DFT results

compound, system, method, remark, result
magnesium substituted for germanium or silicon at the interface of Ge grown on Si(110), 1.59×10¹⁴ per cm², DFT-r2SCAN, -, "substitutional impurity energy in the bulk of the silicon, referenced to the principal interfacial site 0.99 eV; ΔE (interstitial in Si bulk minus main interface site) 0.94 eV; substitutional impurity energy in the fifth atomic plane of silicon, referenced to the principal interfacial site 0.97 eV; energy for Si-site substitution in the third atomic layer of Si with respect to the main interfacial site 0.92 eV; dopant energy on the Si lattice site in the second Si atomic layer from the interface, relative to the primary interface site 0.89 eV; substitutional impurity energy in the first atomic plane of silicon, referenced to the principal interfacial site 0.64 eV"
fcc Al (111) deposited on chalcopyrite AgAlTe2 (110), -, r2SCAN+rVV10, this method failed a lab check: work of separation, work of separation 0.63 J/m2
4H-SiC/amorphous Zr0.8Ho0.2O1.9 interface, -, r2SCAN with hybrid band edges, a learned potential made the glass; this method failed a lab check: barrier for electrons; 4f levels left out, electron barrier height 0.345 eV
orthorhombic GdAlO3 (100)/cubic BaSnO3 (110) interface, -, r2SCAN+rVV10 with HSE06 band edges, 4f levels left out, barrier height for holes going from the film to the substrate 0.56 eV; barrier height for electrons going from the substrate to the film 4.81 eV
tetragonal Y2BiO2 (001) deposited on hexagonal AgCoO2 (10-12), -, r2SCAN+rVV10, -, shortest distance across the interface 2.23 angstrom; interface dipole (ID) -1.10 eV
tetragonal Hf2Ge (101) deposited on orthorhombic Ca2Ga2O5 (110), -, r2SCAN+rVV10, -, shortest distance across the interface 2.00 angstrom; interface dipole (ID) 1.14 eV
sulfur substitution for phosphorus at the TiN(001)/InP(001) interface, 1.43×10¹⁴ per cm², DFT-HSE06, the reference site may not be converged; an idealized interface; the same calculation in r2SCAN failed its lab check on Si and Ge, interface segregation energy with respect to a bulk-like site in InP -1.44 eV
Ru(0001) on NaCl(110) (rock salt structure), -, r2SCAN+rVV10, -, vertical distance across the interface 2.67 angstrom